Simulation summary

| Crystal | Space group | Method | rms atomic displacement of copper per Cartesian direction at 0 K [Å] | rms atomic displacement of zinc per Cartesian direction at 0 K [Å] | rms atomic displacement of silicon per Cartesian direction at 0 K [Å] | rms atomic displacement of selenium per Cartesian direction at 0 K [Å] | rms atomic displacement of sulfur per Cartesian direction at 0 K [Å] |
|---|---|---|---|---|---|---|---|
| monoclinic ZnCu2SiSe2S2 | C2 | DFT (r2SCAN) | 0.052 | 0.049 | 0.048 | 0.041 | 0.049 |